dimerized Ge(100)-(2×1) with one terminal Ge-F bond per dimer atom, etch step (*Ge)2(*GeF)GeF + NH3(g) → (*Ge)2(*GeF)Ge(NH2) + HF(g) (NH3 replacing F), lateral cell size: 1.28 nm²; r2SCAN+rVV10; new Ge-N bond length in the product 1.82 angstrom